Simulation summary

According to r2SCAN+rVV10, the band of the Si-H stretch of SiH bonded to three Si (one mode per cell) at the reacting site after the step GeH4(g) → GeH3* + H* (at neighbouring atoms of two dimers in one row (bare Si and bare Ge)) on (2×1) reconstruction of clean Si(001) (supercell cross-section 2.4 nm²) (remark: the product may have lower forms) has an avg. bond length (stretching bonds) of 1.494 Å and a bond-projected interatomic force constant in Cartesian coordinates of 15.9 eV/Å².
According to r2SCAN+rVV10, the band of the O-H stretch of hydrogen-bonded OH bonded to Si (one mode per cell) at the reacting site before the step O-H* + O-HfCl3* → (O)2HfCl2* + HCl (earlier: HfCl4 binds at O-H and loses Cl as HCl) on amorphous SiO2 with 4.1 OH per nm² (1.5 nm² cell) (remark: one small patch, and a learned potential made the glass) has an avg. bond length (stretching bonds) of 0.975 Å, a bond-projected interatomic force constant in Cartesian coordinates of 43.5 eV/Å² and a HB length (H...O) of 1.84 Å.
At the PBEsol level, the band of the symmetric N-H stretch of hydrogen-bonded NH2 bonded to Si (one mode per cell) at the reacting site before the step N-MoF5* + NH3 → N-MoF4(NH2)* + HF (earlier: MoF6 binds at N-H and loses F as HF; one surface proton had also moved) on (0001) surface of β-Si₃N₄ bearing 6.0 NH₂ and 6.0 NH per square nanometer (supercell cross-section 1.5 nm²) shows an avg. bond length (stretching bonds) of 1.025 Å.